Crystal & System & Theory & Remark & Result \\
\hline
reaction cyclo[C(CH3)N(CH3)SiN(CH3)]* → SiN(C(CH3)(NCH3))(CH3)* on Ru(10-11) & - & r2SCAN+rVV10//rev-vdW-DF2 & the same calculation in rev-vdW-DF2 missed its lab check & barrier height from the adsorbed reactant to the transition state 0.18 eV \\
formation of Mo(NH)F$_3$* and H* from Mo(NH$_2$)F$_3$* on the Mo/N-terminated β-Mo$_2$N(001) slab & - & rev-vdW-DF2 & this method missed its lab check; the program warned about an electronic state & barrier height from the adsorbed reactant to the transition state 1.12 eV \\
dissociation of adsorbed cyclo[C(CCH$_2$)CCHCHCH] into cyclo[C(CCH)CCHCHCH]* and H* on Al/Ni-terminated NiAl(110) & - & RPBE//rev-vdW-DF2 & - & barrier height from the adsorbed reactant to the transition state 0.89 eV \\
CH$_3$OH* dissociation to CH$_2$OH* + H* on Cl/Rh(111) with 6.0 Cl atoms/nm² & periodic surface cell of 1.01 square nanometres & RPBE//rev-vdW-DF2 & - & barrier height from the adsorbed reactant to the transition state 1.02 eV; E$_a$,rev (from separately adsorbed products) 0.58 eV; transition-state energy relative to that on the clean surface, both referenced to the gas phase 0.16 eV \\
the reaction CH3* → CH2* + H* on Mo(111) & - & optB88-vdW//rev-vdW-DF2 & the same calculation in rev-vdW-DF2 missed its lab check & barrier height from the adsorbed reactant to the transition state 0.77 eV \\
the reaction Ta((CH3)3CN)(N(CH3)2)2(NH)* → Ta((CH3)3CN)(N(CH3)2)2* + NH* on N-terminated ε-TaN(10-11) & - & RPBE//rev-vdW-DF2 & - & barrier height from the adsorbed reactant to the transition state 1.14 eV \\
the reaction CNH* → NH* + C* on Co(0001) & - & RPBE//rev-vdW-DF2 & - & barrier height from the adsorbed reactant to the transition state 1.57 eV \\
reaction Ru(chd)(CO)* → Ru(CO)* + chd* on Al-terminated RuAl(100) & chd: 1,3-cyclohexadiene & optB88-vdW//rev-vdW-DF2 & the same calculation in rev-vdW-DF2 missed its lab check; only an estimate, as no saddle converged & barrier height from the adsorbed reactant to the transition state 1.59 eV \\
*CHCHCHC → *CCHCHC + *H over Ir(111) & - & RPBE//rev-vdW-DF2 & - & barrier height from the adsorbed reactant to the transition state 0.39 eV \\
reaction SiF* → F* + Si* on Mo/Si-terminated tetragonal MoSi2(110) & - & rev-vdW-DF2 & this method missed its lab check & barrier height from the adsorbed reactant to the transition state 0.73 eV \\
the reaction ring-C6* → chain-C6* on Si-terminated Mo3Si(110) & chain-C6: a chain of bare carbon atoms, ring-C6: a ring of bare carbon atoms & optB88-vdW//rev-vdW-DF2 & the same calculation in rev-vdW-DF2 missed its lab check & barrier height from the adsorbed reactant to the transition state 0.69 eV \\
reaction CH3CH(CH3)NCH(O)CHNCH(CH3)CH3* → iPr-dad* + O* on Ni(111) & iPr-dad: 1,4-diisopropyl-1,4-diazabutadiene & r2SCAN+rVV10//rev-vdW-DF2 & the same calculation in rev-vdW-DF2 missed its lab check; its magnetic state may differ from rev-vdW-DF2's & barrier height from the adsorbed reactant to the transition state 0.41 eV \\
H atom transfer from adsorbed CH$_3$C to the Si-terminated CoSi$_2$(111) surface, leaving CH$_2$C* & - & r2SCAN+rVV10//rev-vdW-DF2 & the same calculation in rev-vdW-DF2 missed its lab check & barrier height from the adsorbed reactant to the transition state 0.96 eV \\
W(C$_2$H$_5$)Cl$_4$(ads) → WCl$_4$(ads) + C$_2$H$_5$(ads) on W(110) & - & rev-vdW-DF2 & this method missed its lab check; only an estimate, as no saddle converged & barrier height from the adsorbed reactant to the transition state 0.39 eV \\
dissociation of adsorbed cyclo[CH(CH$_2$CH$_3$)CH$_2$CH$_2$CH$_2$CH$_2$] into cyclo[C(CH$_2$CH$_3$)CH$_2$CH$_2$CH$_2$CH$_2$]* and H* on Al/Co-terminated CoAl(110) & - & rev-vdW-DF2 & this method missed its lab check & barrier height from the adsorbed reactant to the transition state 0.95 eV; transition-state level on the energy profile, with the gas-phase reactant as zero 0.23 eV \\
*CH$_2$CO → *CHCO + *H over Pt(111) & - & r2SCAN+rVV10//rev-vdW-DF2 & the same calculation in rev-vdW-DF2 missed its lab check & barrier height from the adsorbed reactant to the transition state 0.64 eV; transition-state level on the energy profile, with the gas-phase reactant as zero -1.47 eV \\